Computed values

* Ruddlesden–Popper Cs₂SnI₂Cl₂, n-type conduction: HSE06 + SOC Seebeck coefficient at 600 K (doping 1e+18 per cm³) -503 μV/K, Seebeck coefficient at 600 K (doping 1e+19 per cm³) -306 μV/K, Seebeck coefficient at 600 K (doping 1e+20 per cm³) -125 μV/K, Seebeck coefficient at 600 K (doping 1e+21 per cm³) -55 μV/K
* ErAgS₂ (space group I4₁md, No. 109), n-type conduction: r2SCAN + SOC Seebeck coefficient at 600 K (doping 1e+18 per cm³) -426 μV/K, Seebeck coefficient at 600 K (doping 1e+19 per cm³) -234 μV/K, Seebeck coefficient at 600 K (doping 1e+20 per cm³) -96 μV/K, Seebeck coefficient at 600 K (doping 1e+21 per cm³) -93 μV/K
* Sr₂CdUO₆ (space group P2₁/c, No. 14), holes: HSE06 + SOC Seebeck coefficient at 600 K (doping 1e+18 per cm³) 755 μV/K, Seebeck coefficient at 600 K (doping 1e+19 per cm³) 557 μV/K, Seebeck coefficient at 600 K (doping 1e+20 per cm³) 360 μV/K, Seebeck coefficient at 600 K (doping 1e+21 per cm³) 172 μV/K
* ordered BeTe₀.₇₅Se₀.₂₅ (space group P4̄m2, No. 115), n-type conduction: r2SCAN + SOC Seebeck coefficient at 600 K (doping 1e+18 per cm³) -535 μV/K, Seebeck coefficient at 600 K (doping 1e+19 per cm³) -341 μV/K, Seebeck coefficient at 600 K (doping 1e+20 per cm³) -173 μV/K, Seebeck coefficient at 600 K (doping 1e+21 per cm³) -61 μV/K
* InSbSe₂ (space group R3̄m, No. 166), n-type conduction: HSE06 + SOC Seebeck coefficient at 600 K (doping 1e+18 per cm³) 19 μV/K, Seebeck coefficient at 600 K (doping 1e+19 per cm³) 7 μV/K, Seebeck coefficient at 600 K (doping 1e+20 per cm³) -78 μV/K, Seebeck coefficient at 600 K (doping 1e+21 per cm³) -60 μV/K
* β-thulium pyrosilicate, n-type conduction: r2SCAN + SOC Seebeck coefficient at 600 K (doping 1e+18 per cm³) -494 μV/K, Seebeck coefficient at 600 K (doping 1e+19 per cm³) -299 μV/K, Seebeck coefficient at 600 K (doping 1e+20 per cm³) -125 μV/K
* scandium(III) iodate (space group R3̄, No. 148), holes: r2SCAN + SOC (remark: The holes are so heavy that they may hop rather than move in bands, which the calculation assumes) Seebeck coefficient at 600 K (doping 1e+18 per cm³) 822 μV/K, Seebeck coefficient at 600 K (doping 1e+19 per cm³) 624 μV/K, Seebeck coefficient at 600 K (doping 1e+20 per cm³) 425 μV/K, Seebeck coefficient at 600 K (doping 1e+21 per cm³) 228 μV/K
* K3VO(CO3)(O2)2 (space group Cm), electrons: r2SCAN + SOC (remark: The electrons are so heavy that they may hop rather than move in bands, which the calculation assumes) Seebeck coefficient at 600 K (doping 1e+18 per cm³) -780 μV/K, Seebeck coefficient at 600 K (doping 1e+19 per cm³) -582 μV/K, Seebeck coefficient at 600 K (doping 1e+20 per cm³) -382 μV/K, Seebeck coefficient at 600 K (doping 1e+21 per cm³) -178 μV/K
* triclinic CaGe₂O₅, n-type conduction: HSE06 + SOC Seebeck coefficient at 600 K (doping 1e+18 per cm³) -451 μV/K, Seebeck coefficient at 600 K (doping 1e+19 per cm³) -257 μV/K, Seebeck coefficient at 600 K (doping 1e+20 per cm³) -95 μV/K
* PtCr₂O₈ (space group C2/m, No. 12), n-type conduction: HSE06 + SOC Seebeck coefficient at 600 K (doping 1e+18 per cm³) -701 μV/K, Seebeck coefficient at 600 K (doping 1e+19 per cm³) -503 μV/K, Seebeck coefficient at 600 K (doping 1e+20 per cm³) -308 μV/K, Seebeck coefficient at 600 K (doping 1e+21 per cm³) -130 μV/K
* Be2TeSe (space group P-4m2), holes: HSE06 + SOC Seebeck coefficient at 600 K (doping 1e+18 per cm³) 505 μV/K, Seebeck coefficient at 600 K (doping 1e+19 per cm³) 315 μV/K, Seebeck coefficient at 600 K (doping 1e+20 per cm³) 164 μV/K, Seebeck coefficient at 600 K (doping 1e+21 per cm³) 65 μV/K
* Y₂Be₂GeO₇ (space group P4̄2₁m, No. 113), holes: HSE06 + SOC Seebeck coefficient at 600 K (doping 1e+18 per cm³) 839 μV/K, Seebeck coefficient at 600 K (doping 1e+19 per cm³) 640 μV/K, Seebeck coefficient at 600 K (doping 1e+20 per cm³) 442 μV/K, Seebeck coefficient at 600 K (doping 1e+21 per cm³) 245 μV/K
* Tl₂SnO₃ (space group Pnma, No. 62), holes: HSE06 + SOC Seebeck coefficient at 600 K (doping 1e+18 per cm³) 633 μV/K, Seebeck coefficient at 600 K (doping 1e+19 per cm³) 434 μV/K, Seebeck coefficient at 600 K (doping 1e+20 per cm³) 235 μV/K, Seebeck coefficient at 600 K (doping 1e+21 per cm³) 45 μV/K
* AgCu2TaS4 (space group P-42m), electrons: r2SCAN + SOC Seebeck coefficient at 600 K (doping 1e+18 per cm³) -671 μV/K, Seebeck coefficient at 600 K (doping 1e+19 per cm³) -474 μV/K, Seebeck coefficient at 600 K (doping 1e+20 per cm³) -285 μV/K, Seebeck coefficient at 600 K (doping 1e+21 per cm³) -127 μV/K
* In2P2O7 (space group P21/c), electrons: r2SCAN + SOC Seebeck coefficient at 600 K (doping 1e+18 per cm³) -650 μV/K, Seebeck coefficient at 600 K (doping 1e+19 per cm³) -452 μV/K, Seebeck coefficient at 600 K (doping 1e+20 per cm³) -259 μV/K, Seebeck coefficient at 600 K (doping 1e+21 per cm³) -89 μV/K
* RbLaNb2O7 (space group Imma), holes: r2SCAN + SOC (remark: The holes are so heavy that they may hop rather than move in bands, which the calculation assumes) Seebeck coefficient at 600 K (doping 1e+18 per cm³) 810 μV/K, Seebeck coefficient at 600 K (doping 1e+19 per cm³) 612 μV/K, Seebeck coefficient at 600 K (doping 1e+20 per cm³) 414 μV/K, Seebeck coefficient at 600 K (doping 1e+21 per cm³) 221 μV/K
* Sr(OH)Cl·4H2O (space group P-1), electrons: r2SCAN + SOC Seebeck coefficient at 600 K (doping 1e+18 per cm³) -499 μV/K, Seebeck coefficient at 600 K (doping 1e+19 per cm³) -303 μV/K, Seebeck coefficient at 600 K (doping 1e+20 per cm³) -128 μV/K
* β-NaFeO2-type lithium gallium disulfide, holes: HSE06 + SOC Seebeck coefficient at 600 K (doping 1e+18 per cm³) 651 μV/K, Seebeck coefficient at 600 K (doping 1e+19 per cm³) 454 μV/K, Seebeck coefficient at 600 K (doping 1e+20 per cm³) 266 μV/K, Seebeck coefficient at 600 K (doping 1e+21 per cm³) 118 μV/K
* KAuSe₂ (space group P4/mbm, No. 127), n-type conduction: HSE06 + SOC Seebeck coefficient at 600 K (doping 1e+18 per cm³) -738 μV/K, Seebeck coefficient at 600 K (doping 1e+19 per cm³) -540 μV/K, Seebeck coefficient at 600 K (doping 1e+20 per cm³) -344 μV/K, Seebeck coefficient at 600 K (doping 1e+21 per cm³) -158 μV/K
* Ag₂HgSiSe₂S₂ (space group C2, No. 5), n-type conduction: r2SCAN + SOC (remark: The undoped crystal's own electrons and holes change the coefficient by 10 μV/K or more up to 10¹⁸ per cm³ at 900 K, and the second set's often at heavier doping and lower temperature too. Those values hang on the gap, and on giving electrons and holes the same relaxation time. r2SCAN usually makes a gap too narrow. HSE06 gives these bands a gap of 1.25 eV) Seebeck coefficient at 600 K (doping 1e+18 per cm³) -362 μV/K, Seebeck coefficient at 600 K (doping 1e+19 per cm³) -181 μV/K, Seebeck coefficient at 600 K (doping 1e+20 per cm³) -71 μV/K
* monoclinic aluminum orthoniobate, n-type conduction: r2SCAN + SOC Seebeck coefficient at 600 K (doping 1e+18 per cm³) -705 μV/K, Seebeck coefficient at 600 K (doping 1e+19 per cm³) -507 μV/K, Seebeck coefficient at 600 K (doping 1e+20 per cm³) -310 μV/K, Seebeck coefficient at 600 K (doping 1e+21 per cm³) -131 μV/K
* rubidium hexafluoroscandate (space group Fm3̄m, No. 225), n-type conduction: r2SCAN + SOC Seebeck coefficient at 600 K (doping 1e+18 per cm³) -502 μV/K, Seebeck coefficient at 600 K (doping 1e+19 per cm³) -306 μV/K, Seebeck coefficient at 600 K (doping 1e+20 per cm³) -129 μV/K
* X2 phase yttrium oxyorthosilicate, holes: r2SCAN + SOC Seebeck coefficient at 600 K (doping 1e+18 per cm³) 756 μV/K, Seebeck coefficient at 600 K (doping 1e+19 per cm³) 558 μV/K, Seebeck coefficient at 600 K (doping 1e+20 per cm³) 359 μV/K, Seebeck coefficient at 600 K (doping 1e+21 per cm³) 156 μV/K
* IrP₃O₉ (space group P1̄, No. 2), n-type conduction: r2SCAN + SOC Seebeck coefficient at 600 K (doping 1e+18 per cm³) -735 μV/K, Seebeck coefficient at 600 K (doping 1e+19 per cm³) -537 μV/K, Seebeck coefficient at 600 K (doping 1e+20 per cm³) -340 μV/K, Seebeck coefficient at 600 K (doping 1e+21 per cm³) -148 μV/K